DFT results

Crystal  Space group  Theory  Result
Ni3Si (trinickel silicide)  No. 139  r²SCAN  mean Bader effective charge Q_B of Ni -0.13 e; mean Bader effective charge Q_B of Si 0.40 e
RhPd2Pt  No. 123  r²SCAN  orbital-resolved DOS at E_F for Rh 4d (eV⁻¹ per Rh atom) 1.76; orbital-resolved DOS at E_F for Pd 4d (eV⁻¹ per Pd atom) 1.02; orbital-resolved DOS at E_F for Pt 5d (eV⁻¹ per Pt atom) 1.15
NiAlGe  P4/nmm  r²SCAN  mean Bader effective charge Q_B of Ni -1.02 e; mean Bader effective charge Q_B of Al 1.87 e; mean Bader effective charge Q_B of Ge -0.85 e
K3Mn2Cl9  No. 15  r2SCAN+U+rVV10  average Bader volume of K 21.8 Å³; average Bader volume of Mn 9.6 Å³; average Bader volume of Cl 30.4 Å³